r2SCAN meta-GGA run on w-AlN:Lu with Lu at 25% of cation sites, no applied stress, one SQS realization with cell contents Al36Lu12N48, uniformly poled (one domain) (remark: not checked against measurements) finished: piezoelectric tensor element e33 = 1.94 C/m², piezoelectric tensor element e31 = -0.69 C/m², piezoelectric tensor element e15 = -0.30 C/m², clamped-film piezoelectric coefficient e31,f = -1.60 C/m²
HSE06 hybrid DFT run on wurtzite AlN co-doped with Ga (12.5% of cation sites) and Gd (12.5% of cation sites), no applied stress, one SQS realization with cell contents Al36Ga6Gd6N48, uniformly poled (one domain) (remark: not checked against measurements) finished: piezoelectric tensor element e33 = 1.53 C/m², piezoelectric tensor element e31 = -0.61 C/m², piezoelectric tensor element e15 = -0.39 C/m², clamped-film piezoelectric coefficient e31,f = -1.18 C/m²
r2SCAN+rVV10 run on wurtzite GaN co-doped with Mg (16.7% of cation sites) and Hf (16.7% of cation sites), film orientation (0001), -2% biaxial strain, single quasi-random Ga32Mg8Hf8N48 supercell, mono-domain (remark: not checked against measurements) finished: piezoelectric tensor element e33 = 1.08 C/m², piezoelectric tensor element e31 = -0.63 C/m², piezoelectric tensor element e15 = -0.41 C/m², clamped-film piezoelectric coefficient e31,f = -1.05 C/m²
DFT (PBEsol) run on wurtzite Al0.67Sc0.33N with Be on 2.08% of the cation sites and O on 2.08% of the anion sites, stress-free, one quasi-random Al31Sc16BeN47O cell, single domain (remark: not checked against measurements) finished: piezoelectric tensor element e33 = 2.76 C/m², piezoelectric tensor element e31 = -0.71 C/m², piezoelectric tensor element e15 = -0.23 C/m², clamped-film piezoelectric coefficient e31,f = -2.65 C/m²
DFT (PBEsol) run on wurtzite GaN co-doped with Zn (16.7% of cation sites) and Zr (16.7% of cation sites), film orientation (0001), 0% biaxial strain, single quasi-random Ga32Zn8Zr8N48 supercell, mono-domain (remark: not checked against measurements) finished: piezoelectric tensor element e33 = 1.82 C/m², piezoelectric tensor element e31 = -0.53 C/m², piezoelectric tensor element e15 = -0.28 C/m², clamped-film piezoelectric coefficient e31,f = -1.33 C/m²
HSE06 hybrid DFT run on w-Al0.67Sc0.33N:B with B at 12.5% of cation sites, no applied stress, one SQS realization with cell contents Al26Sc16B6N48, uniformly poled (one domain) (remark: not checked against measurements) finished: piezoelectric tensor element e33 = 2.32 C/m², piezoelectric tensor element e31 = -0.73 C/m², piezoelectric tensor element e15 = -0.23 C/m², clamped-film piezoelectric coefficient e31,f = -2.32 C/m²
DFT-LDA run on w-Al0.83Sc0.17N:Gd with Gd at 12.5% of cation sites, no applied stress, one SQS realization with cell contents Al34Sc8Gd6N48, uniformly poled (one domain) (remark: not checked against measurements) finished: piezoelectric tensor element e33 = 2.40 C/m², piezoelectric tensor element e31 = -0.77 C/m², piezoelectric tensor element e15 = -0.34 C/m², clamped-film piezoelectric coefficient e31,f = -2.18 C/m²
DFT-LDA run on wurtzite AlN with Ca on 8.33% of the cation sites and Ti on 8.33% of the cation sites, (0001) film at -3% biaxial strain, one quasi-random Al40Ca4Ti4N48 cell, single domain (remark: not checked against measurements) finished: piezoelectric tensor element e33 = 1.18 C/m², piezoelectric tensor element e31 = -0.72 C/m², piezoelectric tensor element e15 = -0.59 C/m², clamped-film piezoelectric coefficient e31,f = -1.14 C/m²
r2SCAN+rVV10 run on polar Pca2₁ ZrO2 containing Pb on 6.25% of cation sites together with compensating O-site vacancies on 3.12% of O sites, zero stress, single Zr30Pb2O62 SQS, single domain, axis 1 ∥ long axis, axis 3 ∥ P (fluorite reference) (remark: not checked against measurements) finished: piezoelectric tensor element e33 = -1.45 C/m², piezoelectric tensor element e31 = -1.68 C/m², piezoelectric tensor element e32 = -2.08 C/m², piezoelectric tensor element e15 = -0.25 C/m², piezoelectric tensor element e24 = 0.65 C/m²
r2SCAN meta-GGA run on polar orthorhombic (Pca21) HfO2 with N on 6.25% of the anion sites and compensating vacancies on 3.12% of the O sites, zero stress, Hf32O58N4 supercell, single domain, axis 1 ∥ long axis, axis 3 ∥ P (fluorite reference) (remark: not checked against measurements) finished: piezoelectric tensor element e33 = -0.39 C/m², piezoelectric tensor element e31 = -0.83 C/m², piezoelectric tensor element e32 = -0.95 C/m², piezoelectric tensor element e15 = -0.12 C/m², piezoelectric tensor element e24 = 0.89 C/m²
r2SCAN+rVV10 run on polar orthorhombic (Pca21) Hf0.5Zr0.5O2 with Mg on 3.12% of the cation sites and compensating vacancies on 1.56% of the O sites, (111) film at 0% biaxial strain, one quasi-random Zr16Hf15MgO63 cell, single domain, axis 1 the long one and 3 along the polarization as counted from fluorite (remark: not checked against measurements) finished: piezoelectric tensor element e33 = -1.36 C/m², piezoelectric tensor element e31 = -1.44 C/m², piezoelectric tensor element e32 = -1.58 C/m², piezoelectric tensor element e15 = -0.23 C/m², piezoelectric tensor element e24 = 0.67 C/m²
DFT-LDA run on wurtzite AlN with Mg on 8.33% of the cation sites and Zr on 8.33% of the cation sites, (0001) film at -3% biaxial strain, one quasi-random Al40Mg4Zr4N48 cell, single domain (remark: not checked against measurements) finished: piezoelectric tensor element e33 = 1.43 C/m², piezoelectric tensor element e31 = -0.87 C/m², piezoelectric tensor element e15 = -0.62 C/m², clamped-film piezoelectric coefficient e31,f = -1.36 C/m²
DFT (PBEsol) run on w-AlN:Lu with Lu at 16.7% of cation sites, film orientation (0001), 0% biaxial strain, single quasi-random Al40Lu8N48 supercell, mono-domain (remark: not checked against measurements) finished: piezoelectric tensor element e33 = 1.93 C/m², piezoelectric tensor element e31 = -0.72 C/m², piezoelectric tensor element e15 = -0.33 C/m², clamped-film piezoelectric coefficient e31,f = -1.59 C/m²
r2SCAN+rVV10 run on w-Ga0.75Sc0.25N:Lu with Lu at 12.5% of cation sites, no applied stress, one SQS realization with cell contents Ga30Sc12Lu6N48, uniformly poled (one domain) (remark: not checked against measurements) finished: piezoelectric tensor element e33 = 2.23 C/m², piezoelectric tensor element e31 = -0.63 C/m², piezoelectric tensor element e15 = -0.23 C/m², clamped-film piezoelectric coefficient e31,f = -2.04 C/m²
r2SCAN+rVV10 run on wurtzite GaN with Ca on 25% of the cation sites and Zr on 25% of the cation sites, stress-free, one quasi-random Ga24Ca12Zr12N48 cell, single domain (remark: not checked against measurements) finished: piezoelectric tensor element e33 = 2.29 C/m², piezoelectric tensor element e31 = -0.52 C/m², piezoelectric tensor element e15 = -0.26 C/m², clamped-film piezoelectric coefficient e31,f = -2.24 C/m²
DFT (PBEsol) run on polar orthorhombic ZrO2 (space group 29) with a cation-site Si fraction of 6.25%, one Zr30Si2O64 quasi-random supercell as a single-domain (111) film, equibiaxial strain of 0%, Voigt axes set with 1 on the long axis and 3 on the polarization vector counted from the fluorite structure (remark: not checked against measurements) finished: piezoelectric tensor element e33 = -1.55 C/m², piezoelectric tensor element e31 = -1.52 C/m², piezoelectric tensor element e32 = -1.61 C/m², piezoelectric tensor element e15 = -0.28 C/m², piezoelectric tensor element e24 = 0.90 C/m²
r2SCAN+rVV10 run on polar Pca2₁ Hf0.5Zr0.5O2 containing Sr on 3.12% of cation sites together with compensating O-site vacancies on 1.56% of O sites, zero stress, single Zr16Hf15SrO63 SQS, single domain, axis 1 ∥ long axis, axis 3 ∥ P (fluorite reference) (remark: not checked against measurements) finished: piezoelectric tensor element e33 = -1.49 C/m², piezoelectric tensor element e31 = -1.45 C/m², piezoelectric tensor element e32 = -1.73 C/m², piezoelectric tensor element e15 = -0.24 C/m², piezoelectric tensor element e24 = 0.61 C/m²
DFT-LDA run on polar orthorhombic HfO2 doped with 25% Zr (cation-site basis), dopant-ordered by filling adjacent cation planes perpendicular to the Pca2_1 c axis in turn, zero stress, Hf24Zr8O64 supercell, single domain, axis 1 ∥ long axis, axis 3 ∥ P (fluorite reference) (remark: not checked against measurements) finished: piezoelectric tensor element e33 = -1.53 C/m², piezoelectric tensor element e31 = -1.25 C/m², piezoelectric tensor element e32 = -1.43 C/m², piezoelectric tensor element e15 = -0.17 C/m², piezoelectric tensor element e24 = 0.73 C/m²
r2SCAN+rVV10 run on hexagonal wurtzite GaN, film orientation (0001), biaxial strain -1%, domain state: single (remark: not checked against measurements) finished: piezoelectric tensor element e33 = 0.69 C/m², piezoelectric tensor element e31 = -0.54 C/m², piezoelectric tensor element e15 = -0.37 C/m², clamped-film piezoelectric coefficient e31,f = -0.71 C/m²
r2SCAN meta-GGA run on wurtzite GaN with Mg on 12.5% of the cation sites and Zr on 12.5% of the cation sites, stress-free, one quasi-random Ga36Mg6Zr6N48 cell, single domain (remark: not checked against measurements) finished: piezoelectric tensor element e33 = 1.59 C/m², piezoelectric tensor element e31 = -0.53 C/m², piezoelectric tensor element e15 = -0.25 C/m², clamped-film piezoelectric coefficient e31,f = -1.17 C/m²
DFT (PBEsol) run on polar orthorhombic (Pca21) Hf0.5Zr0.5O2 with Ce on 9.38% of the cation sites, stress-free, one quasi-random Zr15Hf14Ce3O64 cell, single domain, axis 1 the long one and 3 along the polarization as counted from fluorite (remark: not checked against measurements) finished: piezoelectric tensor element e33 = -1.53 C/m², piezoelectric tensor element e31 = -1.40 C/m², piezoelectric tensor element e32 = -1.49 C/m², piezoelectric tensor element e15 = -0.18 C/m², piezoelectric tensor element e24 = 0.73 C/m²
r2SCAN meta-GGA run on polar orthorhombic (Pca21) Hf0.5Zr0.5O2 with La on 6.25% of the cation sites, Ce on 3.12% of the cation sites and compensating vacancies on 1.56% of the O sites, stress-free, one quasi-random Zr15Hf14La2CeO63 cell, single domain, axis 1 the long one and 3 along the polarization as counted from fluorite (remark: not checked against measurements) finished: piezoelectric tensor element e33 = -1.37 C/m², piezoelectric tensor element e31 = -1.56 C/m², piezoelectric tensor element e32 = -1.52 C/m², piezoelectric tensor element e15 = -0.27 C/m², piezoelectric tensor element e24 = 0.64 C/m²
DFT (PBEsol) run on polar Pca2₁ ZrO2 containing Ba on 3.12% of cation sites together with compensating O-site vacancies on 1.56% of O sites, one Zr31BaO63 quasi-random supercell as a single-domain (111) film, equibiaxial strain of -2%, Voigt axes set with 1 on the long axis and 3 on the polarization vector counted from the fluorite structure (remark: not checked against measurements) finished: piezoelectric tensor element e33 = -2.26 C/m², piezoelectric tensor element e31 = -1.26 C/m², piezoelectric tensor element e32 = -2.26 C/m², piezoelectric tensor element e15 = -0.17 C/m², piezoelectric tensor element e24 = 0.72 C/m²
r2SCAN+rVV10 run on wurtzite-structure AlN alloyed with Y at 16.7% cation-site occupancy, Y atoms filling entire columns along c, unstrained single-domain Al40Y8N48 supercell (remark: not checked against measurements) finished: piezoelectric tensor element e33 = 1.69 C/m², piezoelectric tensor element e31 = -0.67 C/m², piezoelectric tensor element e15 = -0.40 C/m², clamped-film piezoelectric coefficient e31,f = -1.25 C/m²
r2SCAN+rVV10 run on polar Pca2₁ HfO2 containing Y on 6.25% of cation sites together with compensating O-site vacancies on 1.56% of O sites, zero stress, single Hf30Y2O63 SQS, single domain, axis 1 ∥ long axis, axis 3 ∥ P (fluorite reference) (remark: not checked against measurements) finished: piezoelectric tensor element e33 = -1.34 C/m², piezoelectric tensor element e31 = -1.35 C/m², piezoelectric tensor element e32 = -1.39 C/m², piezoelectric tensor element e15 = -0.19 C/m², piezoelectric tensor element e24 = 0.60 C/m²
HSE06 hybrid DFT run on wurtzite AlN with Mg and Hf substituting for 12.5% and 12.5% of all cations, respectively, and occupying entire [0001] cation columns, unstrained single-domain Al36Mg6Hf6N48 supercell (remark: not checked against measurements) finished: piezoelectric tensor element e33 = 2.06 C/m², piezoelectric tensor element e31 = -0.72 C/m², piezoelectric tensor element e15 = -0.27 C/m², clamped-film piezoelectric coefficient e31,f = -1.57 C/m²
DFT (PBEsol) run on wurtzite AlN with Zn on 16.7% of the cation sites and Ti on 16.7% of the cation sites, (0001) film at +1% biaxial strain, one quasi-random Al32Zn8Ti8N48 cell, single domain (remark: not checked against measurements) finished: piezoelectric tensor element e33 = 2.02 C/m², piezoelectric tensor element e31 = -0.52 C/m², piezoelectric tensor element e15 = -0.20 C/m², clamped-film piezoelectric coefficient e31,f = -1.50 C/m²
DFT (PBEsol) run on polar orthorhombic Hf0.5Zr0.5O2 whose cation sites are 6.25% Al and 3.12% Ge, with 1.56% of the O sites vacant to compensate, zero stress, single Zr15Hf14Al2GeO63 SQS, single domain, axis 1 ∥ long axis, axis 3 ∥ P (fluorite reference) (remark: not checked against measurements) finished: piezoelectric tensor element e33 = -1.49 C/m², piezoelectric tensor element e31 = -1.96 C/m², piezoelectric tensor element e32 = -1.73 C/m², piezoelectric tensor element e15 = -0.35 C/m², piezoelectric tensor element e24 = 0.96 C/m²
r2SCAN+rVV10 run on wurtzite Al0.67Sc0.33N with Mg on 8.33% of the cation sites and Ti on 8.33% of the cation sites, stress-free, one quasi-random Al24Sc16Ti4Mg4N48 cell, single domain (remark: not checked against measurements; functionals disagree widely) finished: piezoelectric tensor element e33 = 3.30 C/m²
DFT-LDA run on polar orthorhombic Hf0.5Zr0.5O2 (space group 29) with a cation-site Ce fraction of 6.25%, one Hf15Zr15Ce2O64 quasi-random supercell as a single-domain (111) film, equibiaxial strain of +1%, Voigt axes set with 1 on the long axis and 3 on the polarization vector counted from the fluorite structure (remark: not checked against measurements) finished: piezoelectric tensor element e33 = -1.52 C/m², piezoelectric tensor element e31 = -1.36 C/m², piezoelectric tensor element e32 = -1.51 C/m², piezoelectric tensor element e15 = -0.16 C/m², piezoelectric tensor element e24 = 0.76 C/m²
r2SCAN meta-GGA run on polar orthorhombic HfO2 (space group 29) with a cation-site Ce fraction of 12.5%, zero stress, single Hf28Ce4O64 SQS, single domain, axis 1 ∥ long axis, axis 3 ∥ P (fluorite reference) (remark: not checked against measurements) finished: piezoelectric tensor element e33 = -1.42 C/m², piezoelectric tensor element e31 = -1.77 C/m², piezoelectric tensor element e32 = -1.39 C/m², piezoelectric tensor element e15 = -0.24 C/m², piezoelectric tensor element e24 = 0.62 C/m²
DFT-LDA run on polar Pca2₁ Hf0.75Zr0.25O2 containing Ba on 3.12% of cation sites together with compensating O-site vacancies on 1.56% of O sites, zero stress, single Hf23Zr8BaO63 SQS, single domain, axis 1 ∥ long axis, axis 3 ∥ P (fluorite reference) (remark: not checked against measurements) finished: piezoelectric tensor element e33 = -1.62 C/m², piezoelectric tensor element e31 = -1.24 C/m², piezoelectric tensor element e32 = -1.63 C/m², piezoelectric tensor element e15 = -0.17 C/m², piezoelectric tensor element e24 = 0.64 C/m²